DFT results

r2SCAN meta-GGA gives Ti2Ni3Zn2 in R-3m a volume-normalised absorption cross-section of a small spherical particle in water over 400–700 nm of 12 μm²/μm³ and a volume-normalised absorption cross-section of a small spherical particle in water over 700–1350 nm of 4.8 μm²/μm³.